compound	space group	system	method	remark	result
diamond cubic silicon	Fd-3m	platinum substitutional adjacent to the hydrogen interstitial, charge 0, Cs symmetry, atom: the defect's H, with 1 Pt as neighbours	r2SCAN	-	largest principal self-force constant with all other atoms frozen 14.6 eV/Å²; on-site force constant along the intermediate principal axis (all other atoms fixed) 1.15 eV/Å²; on-site force constant along the softest direction (all other atoms fixed) 1.13 eV/Å²; EZP(H) − EZP(D) in the harmonic approximation 56 meV
methylated amorphous SiO2 with 2.8 Si-CH3/nm² and 1.4 OH/nm² (model of SiOCH)	-	RuO4 adsorbed on a full inhibitor layer of HCOOH (bound by HCOOH + OH* → CHO2* + H2O; 1.4 per nm²), slab cell with a surface area of 1.45 nm²	optB88-vdW//r2SCAN+rVV10	not checked against measurements; one patch of a glass that a learned potential made; the slab may have a lower form	E_ads of the molecule (negative = bound) -0.62 eV
Si2Cl6 adsorbed on Si-terminated Mo5Si3(110)	-	-	rev-vdW-DF2	-	intramolecular Cl–Si bond length of the adsorbed species 2.05 Å; silicon–silicon bond length in the adsorbate 2.35 Å
amorphous InGaZnO4 quenched at 270 K/ps	-	Ga atom (bonded to 4 O; 3.00 Å from the defect) at interstitial H (charge +1; as a hydroxyl; nearest metals In at 2.6 Å, In at 2.7 Å, In at 2.8 Å, Ga at 2.8 Å and Zn at 2.9 Å)	HSE06 on r2SCAN geometries	such values missed their lab check; a learned potential made the glass; includes a lasting rearrangement of the glass	C_Q(⁷¹Ga) 20.9 MHz
dissociation of adsorbed NHNH into adsorbed NHN and H on Mo(321)	-	-	RPBE//rev-vdW-DF2	-	activation energy from the adsorbed reactant 1.16 eV; Ea,app (from the gas-phase reactant) -1.52 eV
vapor-phase conversion of Ru(C6H6) into RuH(C6H6)(SiH3) via SiH4 oxidative addition	-	-	ωB97X-D3(BJ)	-	Si–H interatomic distance for the bond undergoing reaction in the second reactant 1.48 Å; Mayer bond index for the Si-H bond that reacts in the second reactant 0.96; Si Hirshfeld charge (reactant 2) 0.29 e
polar o-HfO2 with 12.5% of the cations replaced by Al, placed by filling adjacent cation planes normal to its b axis in turn, and 3.12% of the O sites vacant for compensation	-	Hf28Al4O62 cell at its equilibrium lattice parameters	r2SCAN+rVV10	-	effective coordination number of aluminum 4.9; average length of bonds to Al 1.866 Å; effective coordination number of hafnium 6.6; average length of bonds to Hf 2.121 Å; effective coordination number of oxygen 3.2; average length of bonds to O 2.079 Å
gas-phase reaction SeH2 + NH3 → SeH(NH2) + H2	-	-	ωB97M-V//PBE0-D3(BJ)	not checked against measurements	enthalpy change of the reaction at 298 K 105.4 kJ mol⁻¹; Gibbs energy change on reaction at 298 K and 1 bar 112 kJ mol⁻¹; Gibbs energy change on reaction at 500 K and 1 bar 115 kJ mol⁻¹; Gibbs energy change on reaction at 700 K and 1 bar 118 kJ mol⁻¹
an isolated pair of neutral Na and Au atoms	-	lowest electronic state found, head-on collision, by centre-of-mass energy	scalar-relativistic ωB97M-V	not checked against measurements	turning-point distance for a collision energy of 1000 eV 0.544 Å; turning-point distance for a collision energy of 3000 eV 0.3737 Å
iridium (Ir)	Fm-3m	cadmium on an iridium site at a coherent twin boundary (CTB) on (111)	PBEsol on r2SCAN geometries	not checked against measurements	E_seg at the site nearest the fault plane, negative for binding -0.167 eV
isolated Fe⁰–Bi⁰ atom pair	-	lowest state found, positive when the dipole vector (− to +) points toward Bi	scalar-relativistic r2SCAN	-	electric dipole moment at an internuclear distance of 1.4 Å 0.49 D; electric dipole moment at an internuclear distance of 1.5 Å 0.10 D; electric dipole moment at an internuclear distance of 1.6 Å -0.67 D; electric dipole moment at an internuclear distance of 1.8 Å -1.07 D; electric dipole moment at an internuclear distance of 2 Å -2.17 D; electric dipole moment at an internuclear distance of 2.2 Å -2.47 D
electron-impact ion-pair formation from gas-phase B(CF3) giving B⁺ + CF3⁻	-	-	B2GP-PLYP-D3(BJ)//ωB97X-D3(BJ)	not checked against measurements	thermodynamic threshold energy at 0 K 10.03 eV
amorphous In-Ga oxide (In:Ga = 3:1)	-	In atom (bonded to 6 O; 2.21 Å from the defect) at an O vacancy (charge +2; the missing O was bonded to 4 In and 1 Ga; nearest metals Ga at 2.2 Å, In at 2.2 Å, In at 2.4 Å, In at 2.5 Å and In at 2.6 Å)	r2SCAN	such values missed their lab check, which had only other elements; a learned potential made the glass; includes a lasting rearrangement of the glass	indium-115 quadrupolar coupling C_Q -228 MHz; EFG tensor asymmetry 0.59
gas-phase reaction SiMe2Cl2 + NH3 → SiMeCl2(NH2) + CH4	-	-	PBE0-D3(BJ)	-	transition-state imaginary wavenumber (magnitude) 1403 1/cm; interatomic distance between nitrogen and hydrogen in the transition state, for the bond that breaks 1.228 Å; interatomic distance between silicon and carbon in the transition state, for the bond that breaks 2.284 Å; interatomic distance between carbon and hydrogen in the transition state, for the bond that forms 1.457 Å; interatomic distance between silicon and nitrogen in the transition state, for the bond that forms 1.842 Å
phosphorus adatom on γ-phase TiAl(110) with Al as the outermost layer	-	-	rev-vdW-DF2	-	net atoms-in-molecules (AIM) charge of the adsorbate -1.71 e; change in work function due to adsorption of one adsorbate per 1.37 nm² 0.08 eV; highest unscaled harmonic adsorbate frequency ω_max 315 1/cm
β-Si3N4(0001) surface with 6.0 NH2 and 6.0 NH groups per nm²	-	Sn atom (in C6H18N3Sn; bonded to 3 N, and to N of the surface) of the adsorbed product of the step N-H* + Sn(NMe2)4 → N-Sn(NMe2)3* + HNMe2, surface concentration Γ = 0.67 nm⁻²	PBEsol ΔSCF on r2SCAN+rVV10 geometries	its lab check passed, but had no case like this; its calibration, in a metal, may not carry over; the product may have lower forms	Sn 3d5/2 core-level binding energy (CLBE, from the surface's pre-adsorption vacuum level, aligned to one measured peak) 490.43 eV
aqueous SiF3-H + HF2⁻ reaction (Si-H bond broken)	-	1 M etchant, 3 more waters treated explicitly, associative channel	DLPNO-CCSD(T)/CBS//B3LYP-D4 plus ωB97M-V/SMD solvation	this method missed its lab check; the change with temperature is unreliable; rough, as its top isn't a saddle	log10 k (Eyring, per bond, k in s⁻¹, 80 °C, 1 M etchant) 6.9
fluorinated m-HfO2(-111) at a coverage of 18.3 F atoms nm⁻²	-	surface Hf atom (bonded to 4 F and 4 O; 2.3 Å below the adsorbate-free surface's top heavy atom) beside intact adsorbed iPrOH, surface concentration Γ = 0.76 nm⁻²	PBEsol ΔSCF on r2SCAN+rVV10 geometries	its lab check passed, but had no case like this; the surface is metastable, as it has a lower form; a bond of the surface opens; less sure for a transition metal in a compound	ΔBE(Hf 4f7/2) vs. the substrate peak 0.99 eV
reaction NbCp(CO)4* → Nb(cyclo[CCHCHCHCH])(CO)4* + H* on Si-terminated NbSi2(10-12) precovered with 15.6 Nb per nm²	-	lateral cell area: 2.05 nm²	rev-vdW-DF2	this method missed its lab check on clean surfaces' barriers; the barrier may be too high, as the path starts above the reactants' lowest state	Ea,app (from the gas-phase reactant) -6.98 eV
hexagonal lanthanum oxide	P-3m1	hydrogen interstitial, N↑ − N↓ equivalent to 0 μB at q = +1 and 1 μB at q = 0	DD-r2SCAN	one charge is never the lowest (negative U); such values missed their lab check	vertical defect-to-conduction-band transition energy, initial charge 0 1.79 eV
reaction RhCp(CO)* → Rh(CO)* + (Cp)* on Si-terminated MnP-type RhSi(011) (axes b < a < c)	-	-	harmonic transition-state theory on optB88-vdW//rev-vdW-DF2	the same calculation in rev-vdW-DF2 missed its lab check on barriers; a much lower path may exist; DFT didn't follow the whole path	200 °C forward rate constant, log10(k/s⁻¹) -1.0; 300 °C forward rate constant, log10(k/s⁻¹) 1.2; 400 °C forward rate constant, log10(k/s⁻¹) 2.7; log₁₀(k_−1/s⁻¹), reverse step, per site with θ = 1 for each reacting adsorbate, T = 300 °C 2.4
aqueous cleavage of the B-N bond of B(OH)2-NHB(NH2)2 (a cluster model of boron nitride) by F⁻	-	with 3 extra explicit water molecules and 1 M etchant, via an associative route other than the lowest route identified	ωB97M-V/C-PCM//B3LYP-D4	this method missed its lab check	ΔG‡(25 °C, largest rise from reactants or any earlier minimum) 85.0 kJ mol⁻¹
rock salt ZnO with Ca on 8.33% of the cation sites	-	stress-free, one quasi-random Zn44Ca4O48 cell	r2SCAN+rVV10	-	effective coordination number of zinc 5.9; average length of bonds to Zn 2.134 Å; effective coordination number of calcium 6.0; average length of bonds to Ca 2.269 Å; effective coordination number of oxygen 5.9; average length of bonds to O 2.142 Å
splitting of surface-bound SiClF into surface-bound SiF and one chlorine adatom on the silicon/titanium-terminated (131) face of C54 TiSi2 (a-axis shortest, c-axis longest)	-	-	harmonic transition-state theory on optB88-vdW//rev-vdW-DF2	the same calculation in rev-vdW-DF2 missed its lab check on barriers; no saddle was found on the path	200 °C forward rate constant, log10(k/s⁻¹) 13.0; 300 °C forward rate constant, log10(k/s⁻¹) 13.1; 400 °C forward rate constant, log10(k/s⁻¹) 13.1; log₁₀(k_−1/s⁻¹), reverse step, per site with θ = 1 for each reacting adsorbate, T = 300 °C 8.3